compound & symmetry & system & method & remark & result \\
\hline
tetragonal ordered Mg$_{0.4}$Zn$_{0.6}$S(100) slab & I-4m2, no. 119 & 3.9 Å thin film & GAM & doubtful: it includes the strain energy of another functional's geometry & E$_{surf}$ 0.37 J/m^2 \\
orthorhombic AsBaBiCaCd(010) slab & Cmc2$_1$, no. 36 & 9.3 Å thin film & r²SCAN & - & CBM depth below vacuum 2.04 eV \\